First-principles data

formula, space group, system, theory, volume per atom [Å³ per atom]
AlB4P5, R3m, -, DFT-LDA, 12.7
rhombohedral Ba2IrCu, "R3m, No. 160", at 2 GPa, SOGGA11, 34.6
tetragonal W2VMo3Cr2, "I4mm, No. 107", -, HSE06 hybrid DFT, 14.2
Tl3IBr2, Immm, -, DFT-LDA, 34.8
triclinic BeZnPb2Sb2As2, "P1, No. 1", -, PET-MAD-S 1.6 (machine-learned potential), 27.8
tetragonal ordered W0.5Mo0.5Ru, "P4/mmm, No. 123", -, r2SCAN meta-GGA, 14.7
Y4SbS3, I4/mmm, -, optB88-vdW, 23.5
InAl3N3As, Pm, -, DFT (PBEsol), 14.1